Within HSE06, Tc on Ga's site in wurtzite GaN [P63mc] (charge +1, spin 1/2, about Cs symmetry, nucleus: Ga with 4 N at 1.93 to 1.99 Å, 3.21 Å from the atom with the most spin, mean of 2 alike) (remark: the isotropic part lacks core polarization) is found to have an A_iso(⁶⁹Ga) of 70.7 MHz and a Ga-69 dipolar hyperfine constant A_dip (A∥ = A_iso + 2A_dip) of 5.34 MHz.